Computed values

AlPt₄Y (space group #51); r²SCAN; density ρ: 14.16 g/cm3; formation energy ΔEcp relative to the most competing phases: 23 meV/atom; E_coh: 6.16 eV atom⁻¹; DOS at EF: 0.28 per eV per atom